Calculated properties

Formula; Symmetry; Functional; Result
CrNi3Sb4; P-3m1; r2SCAN+DMFT at 600 K with a fixed double counting, paramagnetic; "energy gap from paramagnetic DMFT 0.0 eV; largest single-axis instantaneous local moment from dynamical mean-field theory 3.71 μB; maximum single-axis long-lived local moment of the paramagnetic phase from DMFT 3.49 μB"
Sc2Ti3Si4; No. 14; r2SCAN+DMFT at 600 K with a fixed double counting, paramagnetic; "energy gap from paramagnetic DMFT 0.0 eV; DMFT mass enhancement 1.10; DMFT-calculated electronic heat capacity coefficient per f.u. 17.2 mJ/(mol K²); largest single-axis instantaneous local moment from dynamical mean-field theory 1.63 μB; maximum single-axis long-lived local moment of the paramagnetic phase from DMFT 0.20 μB"